Calculated properties

1. F/SiO2(101) (α-cristobalite, F coverage 4.9 nm⁻²), recoil ejection of F from the surface, outermost F atom with 1 F-Si bond to the surface, 8.315 eV recoil along the outward surface normal, 1.63 nm² cell, 0 K, single trajectory: r2SCAN molecular dynamics sphere-integrated magnetic moment on the F after 6.14 fs 0.00 Bohr magnetons, sphere-integrated magnetic moment on the F after 13.64 fs 0.00 Bohr magnetons, sphere-integrated magnetic moment on the F after 23.45 fs 0.41 Bohr magnetons, sphere-integrated magnetic moment on the F after 33.95 fs 0.58 Bohr magnetons, sphere-integrated magnetic moment on the F after 49.29 fs 0.60 Bohr magnetons, sphere-integrated magnetic moment on the F after 66.99 fs 0.62 Bohr magnetons
2. orthorhombic SiZr (space group Cmcm), Zr-on-Si antisite defect: RPBE + dilute-defect thermodynamics with r2SCAN vibrations (remark: not checked against measurements) log10 ceq (per lattice site) at 400 °C, stoichiometric composition -34.6, log10 ceq (per lattice site) at 400 °C, Si-rich by 0.2 at.% -51.4, log10 ceq (per lattice site) at 400 °C, Zr-rich by 0.2 at.% -9.0
3. 4H-CSi (space group P63mc), Fe atom occupying a C lattice site, Wyckoff 2a site, 4-fold coordinated by Si, mean neighbour distance 1.89 Å: r2SCAN with HSE06 band edges (remark: less sure for a partly filled d or f shell; the host's gap may be too narrow; this method missed its lab check) ε(2+/+) − Ev 1.06 eV, Ec − ε(2+/+) 2.08 eV, ε(+/0) − Ev 1.73 eV, Ec − ε(+/0) 1.41 eV
4. bare MgO (100) substrate, O atom (bonded to H and C, and to Mg of the surface; donating an H bond to O) of intact adsorbed EtOH, 0.71 nm⁻² coverage: r2SCAN ΔSCF on r2SCAN+rVV10 geometries (remark: not checked against measurements) core-level O 1s binding-energy shift (relative to O bonded to H and C in gaseous EtOH) -1.44 eV, initial-state part of the O 1s shift (relative to O bonded to H and C in gaseous EtOH) 0.14 eV, final-state (screening) part of the O 1s shift (relative to O bonded to H and C in gaseous EtOH) -1.58 eV